Al12Nb(001) in Im-3, No. 204, 3.8 Å thick film by GGA-PBEsol -> D(E) averaged from about 0.2 eV below to about 0.2 eV above E_F 0.715 states/eV per atom
MnP-type NiSi in Pnma, (110) surface, 8.4 Å film by vdW-DF2 -> D(E) averaged from about 0.2 eV below to about 0.2 eV above E_F 0.379 states/eV per atom
rock salt HfN(001) in Fm-3m, No. 225, 6.8 Å thick film by GGA-PBEsol -> D(E) averaged from about 0.2 eV below to about 0.2 eV above E_F 0.312 states/eV per atom
InBiSb2Te6 in Cm, No. 8 by DFT-LDA (remark: doubtful) -> D(E) averaged from about 0.2 eV below to about 0.2 eV above E_F 0.085 states/eV per atom
TaC, (11-20) surface slab, roughly 11 Å in thickness, outermost C sites occupied by P by r²SCAN+SOC -> D(E) averaged from about 0.2 eV below to about 0.2 eV above E_F 0.664 states/eV per atom
BiNiP(100) in Pca21, No. 29, 9.0 Å thick film by GGA-PBEsol -> D(E) averaged from about 0.2 eV below to about 0.2 eV above E_F 0.447 states/eV per atom
Ta(111) in Im-3m, No. 229, 6.6 Å thick film by GGA-PBE -> D(E) averaged from about 0.2 eV below to about 0.2 eV above E_F 1.150 states/eV per atom
SrEuO2(110) in P4/mmm, No. 123, 7.7 Å thick film by r2SCAN meta-GGA -> D(E) averaged from about 0.2 eV below to about 0.2 eV above E_F 0.456 states/eV per atom, spin polarisation near the Fermi level 96.95 %, highest spin magnetic moment among all atomic sites 6.690 μB
fcc Rh(111), 8.7 Å thick film by r2SCAN meta-GGA -> D(E) averaged from about 0.2 eV below to about 0.2 eV above E_F 1.505 states/eV per atom
Co2Fe2Mn(001) in C2/m, No. 12, 13.6 Å thick film by GGA-PBE -> D(E) averaged from about 0.2 eV below to about 0.2 eV above E_F 0.982 states/eV per atom, spin polarisation near the Fermi level -5.98 %, highest spin magnetic moment among all atomic sites 2.882 μB
FeLiP(100) in P4/nmm, No. 129, 7.3 Å thick film by r2SCAN meta-GGA (remark: doubtful) -> D(E) averaged from about 0.2 eV below to about 0.2 eV above E_F 0.612 states/eV per atom
RhLaSi3(100) in I4mm, No. 107, 6.4 Å thick film by GGA-PBEsol (remark: doubtful) -> D(E) averaged from about 0.2 eV below to about 0.2 eV above E_F 0.437 states/eV per atom